DFT results

PET-OMat-S (machine-learned potential) predicts that monoclinic IrPtNi₂Si₄ (Pm, monoclinic) has a volume per atom of 13.5 Å³ per atom.

rev-vdW-DF2 predicts that hexagonal MoReS₄ (P6̄m2, hexagonal) has a volume per atom of 17.7 Å³ per atom.

SevenNet-0 (machine-learned potential) predicts that tetragonal Pb₂TiRuO₆ (I4/m, tetragonal) (uniaxially strained by +1.6% along [001]) has a volume per atom of 12.6 Å³ per atom.

PBEsol predicts that tetragonal ordered W₀.₅Mo₀.₅O₃ (P4cc, tetragonal) (uniaxially strained by -1.5% along [001]) has a volume per atom of 13.3 Å³ per atom.